At the r2SCAN+rVV10 level, KIr₂Sb₂ in I4/mmm shows a calculated band gap of 0.00 eV.

According to HSE06, Cs4Ta2S11 in Pca21 has a calculated band gap of 2.66 eV.

At the r2SCAN+rVV10 level, VO(SeO₃)F in P2₁ shows a calculated band gap of 1.74 eV.

According to HSE06, Li₃N in P6₃/m has a calculated band gap of 0.29 eV. Experimentally, Li3N (P6/mmm) has a band gap of 2.2 eV (300 K).